Calculated properties

compound  symmetry  case  functional  remark  Si-29 contact hyperfine constant [MHz]  ²⁹Si dipolar hyperfine coupling T (A∥ = a$_{iso}$ + 2T) [MHz]
diamond cubic Si  #227  Fe$_{Si}$, charge +1, spin 3/2, about Cs symmetry, nucleus: Si with 3 Si at 2.32 to 2.37 Å and 1 Fe at 2.39 Å, 2.39 Å from the atom with the most spin, mean of 2 alike  HSE06  not fully relaxed; may be spin-contaminated; not a gapped ground state in this method; sensitive to the k-mesh; rough, as it's sensitive to the k-mesh; the isotropic part lacks core polarization  35.1  7.27
β-Si$_3$N$_4$  -  Ga$_{Si}$, charge 0, spin 1/2, about Cs symmetry, nucleus: Si with 4 N at 1.69 to 1.75 Å, 4.45 Å from the atom with the most spin, mean of 2 alike  PBEsol on HSE06 geometries  the isotropic part lacks core polarization  1.54  -0.10
4H-SiC  #186  B$_{C}$-O$_{C}$ pair, 4H polytype, charge 0, spin 1/2, on the hexagonal site of C and the quasi-cubic site of C, about Cs symmetry, nucleus: Si with 4 C at 1.86 to 1.89 Å, 2.9 Å from the atom with the most spin, mean of 2 alike  r2SCAN on HSE06 geometries  the isotropic part lacks core polarization  -42.6  -2.11
alpha-quartz SiO$_2$  -  Pt$_{Si}$, charge +1, spin 1/2, about C2 symmetry, nucleus: Si with 4 O at 1.59 to 1.68 Å, 3.15 Å from the atom with the most spin, mean of 2 alike  r2SCAN on HSE06 geometries  the ground state is unsure; the isotropic part lacks core polarization  9.45  -0.27